Calculated properties

[r2SCAN+rVV10] HfCl₄ on fully dehydroxylated α-quartz SiO₂(0001), closed by siloxane bridges, coverage 0.70 per nm², intact: deformation energy of the surface = 0.01 eV, adsorbate preparation energy = 0.01 eV, adsorbate-surface interaction energy relative to the deformed fragments = -0.41 eV, adsorption energy contribution from nonlocal vdW correlation = -0.29 eV, change in vibrational zero-point energy (ZPE) due to adsorption = 0.01 eV, maximum harmonic frequency of the adsorbate = 397 cm-1
[r2SCAN+rVV10] acetylacetone (enol) adsorbed on amorphous HfO2 with 6.7 OH per nm², coverage 0.84 per nm², intact (remark: one small patch, and a learned potential made the glass): deformation energy of the surface = 0.25 eV, adsorbate preparation energy = 0.10 eV, adsorbate-surface interaction energy relative to the deformed fragments = -1.76 eV, adsorption energy contribution from nonlocal vdW correlation = -0.57 eV
[r2SCAN+rVV10] SiMe3(NHSiMe3) adsorbed on TiN(111), with a full layer of NH in the places of the next N, coverage 0.68 per nm², intact (remark: an idealized termination): deformation energy of the surface = 0.03 eV, adsorbate preparation energy = 0.08 eV, adsorbate-surface interaction energy relative to the deformed fragments = -0.84 eV, adsorption energy contribution from nonlocal vdW correlation = -0.57 eV